[r2SCAN] Zr4MoIn3 (space group P4/mmm): E_form = -0.32 eV/atom
[r2SCAN] GdNi4As2 (space group P42/mnm): PDOS(EF) of gadolinium 5d orbitals per eV per atom of Gd = 0.50, PDOS(EF) of gadolinium 4f orbitals per eV per atom of Gd = 0.038, PDOS(EF) of nickel 3d orbitals per eV per atom of Ni = 0.89, PDOS(EF) of arsenic 4s orbitals per eV per atom of As = 0.022, PDOS(EF) of arsenic 4p orbitals per eV per atom of As = 0.37
[HSE06] CrO2Cl2 (space group P21): theoretical band-gap energy = 3.46 eV
[r2SCAN] CrSbTe (space group P213): Curie transition temperature = 286 K, T_ord (mean field) = 377 K, Curie–Weiss temperature = 377 K, bandwidth of the spin-wave dispersion = 94 meV, Dsw = 206 meV Å², exchange stiffness A = 3.3 pJ/m
[r2SCAN+rVV10] CaSn2Te4 (space group Cmcm): V/N = 32.1 Å³/atom
[r2SCAN+U] La2MgMnO6 (space group R-3): maximum sphere-projected spin moment = 2.57 μB
[r2SCAN] Ba2Rh3Sn (space group R-3m): DOS(EF) = 0.50 per eV per atom
[r2SCAN] NaLiRhCl6 (space group P-31c): V/N = 22.4 Å³/atom
[r2SCAN+rVV10] NaHIBr (space group Cm): nearest-neighbour bond length d(H–Br) = 1.69 Å, nearest-neighbour bond length d(H–I) = 1.91 Å, nearest-neighbour bond length d(Na–Br) = 2.95 Å
[r2SCAN] Hf4AlP (space group P4/mcc): unsigned quadrupole coupling constant (QCC) of Al = 3.57 MHz, highest nuclear quadrupole resonance frequency of aluminum = 1.07 MHz, electric field gradient Vzz at P = 7.37 ×10²¹ V/m², electric field gradient asymmetry η at the phosphorus nucleus = 0.00
[r2SCAN] Li6Ru2O7 (space group P-1): local magnetic moment on Ru = 1.14 μB
[r2SCAN] ScF3 (space group P6/mmm): electron occupation of the 3d subshell per scandium atom = 1.0, Sc 3d-band center vs. VBM (occupied states) = -2.01 eV, electron occupation of the 2p subshell per fluorine atom = 5.6, F 2p-band center vs. VBM (occupied states) = -1.26 eV